| Formula | Symmetry | System | Theory | Computed band gap [eV] |
|---|---|---|---|---|
| (010) monoclinic CaP<sub>4</sub> surface | P2<sub>1</sub>/c, no. 14 | film thickness 10.3 Å | HISS | 1.63 |
| (110) tetragonal Pt<sub>5</sub>Ag surface | P4/mmm, no. 123 | film thickness 9.8 Å | HSE06 | 0.00 |
| triclinic SrAu<sub>2</sub>SiTe<sub>3</sub>Se | P1, no. 1 | - | HSE06 | 1.68 |
| (11-20) hexagonal RbScTe<sub>2</sub> surface | P6<sub>3</sub>/mmc, no. 194 | film thickness 10.6 Å | PBEsol | 0.91 |
| (001) tetragonal Ba<sub>2</sub>NiN<sub>2</sub> surface | I4/mmm, no. 139 | film thickness 18.9 Å | r2SCAN | 0.74 |
| rhombohedral BaMgSeSO<sub>8</sub> | R3, no. 146 | - | LDA | 4.16 |
| (100) tetragonal Cs<sub>2</sub>SnCl<sub>2</sub>At<sub>2</sub> surface | I4/mmm, no. 139 | film thickness 8.3 Å | HSE06 | 2.48 |
| Ca4PdAg | P4/mcc | (110) surface, 10.4 Å film | r2SCAN | 0.00 |